Simulation summary

glassy 68SiO2·25CaO·7ZnO
functional: r2SCAN+rVV10
remark: a learned potential made the glass
volumetric mass density: 2.654 g/cm3
Young's modulus: 65.8 GPa
cation coordination number (mean): 4.44
mean nearest-neighbour bond distance: 1.893 Å
energy of formation from the elements: -3.00 eV per atom

glassy (HfO2)0.39(SiO2)0.33(ZrO2)0.28
functional: r2SCAN+rVV10
remark: a learned potential made the glass
volumetric mass density: 5.875 g/cm3
Young's modulus: 109 GPa
cation coordination number (mean): 5.45
mean nearest-neighbour bond distance: 1.991 Å
energy of formation from the elements: -3.42 eV per atom

melt-quenched amorphous Ti48Co35Zr17
functional: r²SCAN
remark: a learned potential made the glass
volumetric mass density: 6.331 g/cm3
mean coordination: 12.4
mean nearest-neighbour bond distance: 2.813 Å
energy of formation from the elements: -0.0938 eV per atom

amorphous Ta63Hf37 oxide
functional: r2SCAN+rVV10
remark: a learned potential made the glass
volumetric mass density: 8.126 g/cm3
Young's modulus: 104 GPa
cation coordination number (mean): 5.89
mean nearest-neighbour bond distance: 2.019 Å
energy of formation from the elements: -3.25 eV per atom